r²SCAN run on Si (space group No. 227), K_i at the 30° Shockley partial, Burgers vector 1/6⟨112⟩, line along ⟨110⟩, glide plane (111), core structure: glide set, with its core atoms paired along the line, one defect per 15.4 Å of line (remark: this method missed its lab check) finished: segregation energy to the dislocation for charge state +1, sign chosen so that positive means attraction = 3.84 eV
r²SCAN run on GaN (space group P63mc), interstitial H at the threading mixed (a+c) dislocation, Burgers vector 1/3⟨11-23⟩, line along [0001], glide plane (1-100), lowest core structure found, one defect per 10.4 Å of line (remark: this method missed its lab check in Si; may not be converged with the cell's size; the clean core glided as it trapped holes) finished: dislocation binding energy for a Fermi level 0.5 eV above the valence band maximum, positive if attractive = 2.32 eV, dislocation binding energy for a Fermi level 1.99 eV above the valence band maximum, positive if attractive = 2.99 eV
r²SCAN run on GaAs (space group No. 216), substitutional Ga on the As site at a perfect screw dislocation, Burgers vector 1/2⟨110⟩, line along ⟨110⟩, core structure: glide set, reconstructed with a double period, one defect per 16.0 Å of line (remark: this method missed its lab check in Si) finished: dislocation binding energy for a Fermi level 0.14 eV above the valence band maximum, positive if attractive = 1.59 eV, dislocation binding energy for a Fermi level 0.79 eV above the valence band maximum, positive if attractive = 1.13 eV
r2SCAN on PBEsol geometries run on Mo (space group No. 229), Zr_Mo at a ⟨100⟩-type edge dislocation, Burgers vector ⟨100⟩, line along ⟨011⟩, glide plane (011), one defect per 8.9 Å of line (remark: this method missed its lab check in other metals) finished: binding energy to the dislocation (positive = attractive) = 1.27 eV
GGA-PBEsol run on W (space group No. 229), Zn_W at a ⟨100⟩-type edge dislocation, Burgers vector ⟨100⟩, line along ⟨011⟩, glide plane (011), one defect per 8.9 Å of line (remark: the same calculation in r2SCAN missed its lab check) finished: binding energy to the dislocation (positive = attractive) = 1.70 eV
r²SCAN run on SiC (space group No. 216), Al substituting for Si at the C core of the Lomer edge dislocation, Burgers vector 1/2⟨110⟩, line along ⟨110⟩, glide plane (001), core structure: 5/7 ring, one defect per 12.3 Å of line (remark: this method missed its lab check in Si; the crystal between the cell's cores is strongly sheared) finished: segregation energy to the dislocation for charge state -1, sign chosen so that positive means attraction = 1.22 eV